formula & symmetry & case & method & remark & result \\
\hline
Cu2HgGeTe3S & Cm, no. 8 & n-type carriers & r2SCAN with spin–orbit coupling & The undoped crystal's own electrons and holes change the coefficient by 10 μV/K or more up to 10¹⁹ per cm³ at 300 K, up to 10¹⁹ at 600 K and up to 10²⁰ at 900 K, and the second set's often at heavier doping and lower temperature too. Those values, of which some even have their sign reversed, hang on the overlap, and on giving electrons and holes the same relaxation time. r2SCAN can close a real gap. HSE06 gives these bands a gap of 0.27 eV & thermoelectric power at 300 K and a carrier density of 1e+18 cm⁻³ 5 uV/K; thermoelectric power at 300 K and a carrier density of 1e+19 cm⁻³ -6 uV/K; thermoelectric power at 300 K and a carrier density of 1e+20 cm⁻³ -44 uV/K \\
In4Se3S & P63mc, no. 186 & - & r2SCAN and r2SCAN+rVV10 & - & electronic contribution to the dielectric constant 6.93; ionic dielectric constant ε_ion 2.46; n 2.63; Δn 0.092; sub-bandgap reflectance 0.202; electronic polarizability volume 36.4 Å³ per formula unit \\
In6IrO12 & R-3, no. 148 & - & DFT-r2SCAN & - & pressure coefficient of the highest-frequency mode 4.8 cm-1/GPa; mode Grüneisen parameter γ of the highest optical phonon 1.11; γ_min for phonon modes with ω ≥ 50 cm-1 0.81; K 170 GPa \\
SrGaAsO & P63mc & electrons & r2SCAN with spin–orbit coupling & - & thermoelectric power at 900 K and a carrier density of 1e+18 cm⁻³ -522 uV/K; thermoelectric power at 900 K and a carrier density of 1e+19 cm⁻³ -328 uV/K; thermoelectric power at 900 K and a carrier density of 1e+20 cm⁻³ -162 uV/K \\
Ti2ZnC & P63/mmc & - & DFT-r2SCAN & - & 298 K rms displacement ⟨u_c²⟩^(1/2) of titanium atoms 0.067 Å; root-mean-square displacement of titanium perpendicular to the c axis at 298 K 0.060 Å; 298 K rms displacement ⟨u_c²⟩^(1/2) of zinc atoms 0.077 Å; root-mean-square displacement of zinc perpendicular to the c axis at 298 K 0.157 Å; 298 K rms displacement ⟨u_c²⟩^(1/2) of carbon atoms 0.077 Å; root-mean-square displacement of carbon perpendicular to the c axis at 298 K 0.062 Å \\
Sc3C4 & P4/mnc, no. 128 & - & DFT-r2SCAN & - & maximum phonon wavenumber 1721 cm^-1; average phonon frequency 442 cm^-1; ΘD from the first moment of the phonon DOS 848 K; maximum phonon gap 533 cm^-1; zero-point energy 82.3 meV atom⁻¹; specific isochoric heat capacity cv at T = 298 K 0.685 J/g·K \\
MgZnSe2 & P-4m2, no. 115 & n-type carriers & PBEsol on HSE06 bands & - & high-energy cut-off of the phonon spectrum 43 meV \\
SrSb & P-62m & - & r2SCAN+rVV10 & - & 1D u_rms(Sr) at 298 K 0.107 Å; 1D u_rms(Sb) at 298 K 0.106 Å \\
Sr3CaSn4O12 & Pm & - & DFT-r2SCAN & - & single-crystal elastic constant C44 96.4 GPa; single-crystal elastic constant C55 85.4 GPa; single-crystal elastic constant C66 86.5 GPa; single-crystal elastic constant C15 2.0 GPa; single-crystal elastic constant C25 2.2 GPa; single-crystal elastic constant C35 2.4 GPa \\
Ag2SiS3 & Cc, no. 9 & - & DFT-r2SCAN & - & powder SHG coefficient 12.8 pm/V; maximum SHG coefficient d for parallel pump and harmonic polarizations 21.4 pm/V; Miller's delta 0.090 pm/V \\
WMo3Te6Se2 & P-6m2, no. 187 & - & r2SCAN with spin–orbit coupling & The undoped crystal's own electrons and holes change the coefficient by 10 μV/K or more up to 10¹⁹ per cm³ at 600 K and up to 10²⁰ at 900 K, and the second set's often at heavier doping and lower temperature too. Those values, of which some even have their sign reversed, hang on the gap, and on giving electrons and holes the same relaxation time. r2SCAN usually makes a gap too narrow & thermoelectric power of the undoped crystal parallel to the a axis at 300 K -280 uV/K; thermoelectric power of the undoped crystal parallel to the a axis at 600 K -181 uV/K; thermoelectric power of the undoped crystal parallel to the a axis at 900 K -142 uV/K \\
Zr3TiN4 & R-3m & - & DFT-r2SCAN & - & high-energy cut-off of the phonon spectrum 66 meV \\
Sr4Al6WO16 & I-43m & electrons & HSE06 with spin–orbit coupling & - & peak relaxation-time-normalized power factor at 300 K 3.0 ×10¹⁰ W/(m K² s); peak relaxation-time-normalized power factor at 600 K 8.5 ×10¹⁰ W/(m K² s); peak relaxation-time-normalized power factor at 900 K 14 ×10¹⁰ W/(m K² s) \\
Sr4Fe2WMoO12 & P-1, no. 2 & - & DFT-HSE06 & - & electronic contribution to the dielectric constant 6.79; n 2.61; Δn 0.316; sub-bandgap reflectance 0.198; electronic polarizability volume 39.1 Å³ per formula unit \\
NiCu3 & Cmmm, no. 65 & - & DFT-r2SCAN & - & zero-point lattice expansion ΔV/V 0.58 % of volume; V(300 K) 11.28 A^3/atom; theoretical density at a temperature of 300 K 9.18 g/cm³; static bulk modulus 179 GPa; volumetric elastic modulus at 0 K 175 GPa; volumetric elastic modulus at 300 K 169 GPa \\
Ir2ZnAl & P4/mmm, no. 123 & - & DFT-r2SCAN & - & superconducting Tc for a Coulomb pseudopotential of 0.10 0.00 K; superconducting Tc for a Coulomb pseudopotential of 0.16 0.00 K \\
GeSbS & Pnna, no. 52 & T = 300 K & r2SCAN+rVV10 & - & κph ∥ a 3.6 W m⁻¹ K⁻¹; κL,b 3.1 W m⁻¹ K⁻¹; κL along c 0.67 W m⁻¹ K⁻¹ \\
tetragonal SrC2 & I4/mmm, no. 139 & p-type carriers & HSE06 with spin–orbit coupling & - & thermoelectric power at 900 K and a carrier density of 1e+18 cm⁻³ 851 uV/K; thermoelectric power at 900 K and a carrier density of 1e+19 cm⁻³ 653 uV/K; thermoelectric power at 900 K and a carrier density of 1e+20 cm⁻³ 455 uV/K; thermoelectric power at 900 K and a carrier density of 1e+21 cm⁻³ 261 uV/K \\
Cs3(B12H12)I & R-3m, no. 166 & - & DFT-r2SCAN & - & average on-site force constant of Cs 22 N/m; average on-site force constant of B 438 N/m; average on-site force constant of H 148 N/m; average on-site force constant of I 38 N/m \\
HgCd2Te3 & Cmc21, no. 36 & - & HSE06 with spin–orbit coupling & - & carrier concentration n = p in the undoped material at 600 K 4.5e+15 cm⁻³; carrier concentration n = p in the undoped material at 900 K 1.1e+17 cm⁻³ \\
InTe2O5F & C2221 & - & DFT-r2SCAN & - & Te–O nearest-neighbor distance 1.86 Å; In–O nearest-neighbor distance 2.11 Å; In–F nearest-neighbor distance 2.14 Å \\
parascandolaite (KMgF3) & - & n-type carriers & HSE06 with spin–orbit coupling & - & thermoelectric power at 300 K and a carrier density of 1e+18 cm⁻³ -408 uV/K; thermoelectric power at 300 K and a carrier density of 1e+19 cm⁻³ -217 uV/K; thermoelectric power at 300 K and a carrier density of 1e+20 cm⁻³ -70 uV/K \\
Cs3P6N11 & P4132, no. 213 & T = 300 K & DFT-r2SCAN & - & 3rd-order/2nd-order force ratio in percent for thermal displacements with classical statistics 12; four-phonon scattering as a percentage of all scattering of heat-carrying phonons 4; tunnelling contribution as a percentage of thermal conductivity 17 \\
Zr8C3N2 & C2/m, no. 12 & N 1s core level & DFT-HSE06 & - & binding energy with respect to EF 396.73 eV \\